Calculated properties

* MnTlSbTe3 in P2_1/m: r²SCAN antiferromagnetic transition temperature 30 K, magnetic transition temperature from mean-field theory (MFT) 481 K, width of the magnon spectrum 37 meV, maximum magnon propagation speed 8.9 km/s
* delafossite AgInO2 in R-3m, Mg on In's site, in equilibrium with the phases into which the crystal would decompose: r2SCAN with HSE06 band edges E_form at the VBM (q = 0) 1.53 eV, E_form at the VBM (q = -1) 1.64 eV
* Y3TaO7(110) [C222_1] deposited on PbS(111) [Fm-3m]: r2SCAN+rVV10 with HSE06 band edges (remark: this method missed its lab check) CBO (film relative to the substrate) 1.83 eV
* Ag2AuF6 in P21/c: r²SCAN EFG asymmetry parameter η at the Ag site 0.38, Vzz(Au) -16.5 ×10²¹ V/m², EFG asymmetry parameter η at the Au site 0.33, unsigned quadrupole coupling constant (QCC) of Au 218 MHz, frequency of the uppermost Au NQR line 111 MHz